Simulation summary

Compound; Space group; System; Functional; Remark; Smallest-magnitude principal value of the ¹⁷O hyperfine tensor [MHz]; Oxygen-17 hyperfine interaction tensor eigenvalue with the middle absolute value [MHz]; Largest-magnitude principal value of the ¹⁷O hyperfine tensor [MHz]; Core-polarisation term of the isotropic ¹⁷O HFCC [MHz]
α-quartz SiO2; P3221; Al on Si's site next to S on O's site, charge +2, spin 1/2, about C1 symmetry, nucleus: O with 1 S at 1.58 Å and 1 Si at 1.74 Å, 1.58 Å from the atom with the most spin; HSE06; -; 8.97; 9.82; -81.1; 24.8
HfO2; Pca21; C on O's site next to Zr on Hf's site, charge +1, spin 1/2, on the O site with 4 Hf at a mean 2.18 Å, about C1 symmetry, nucleus: O with 2 Hf at 2.03 to 2.08 Å and 1 Zr at 2.24 Å, 2.56 Å from the atom with the most spin; HSE06; the electron may be partly the host's own; -13.6; -13.8; -32.9; 4.80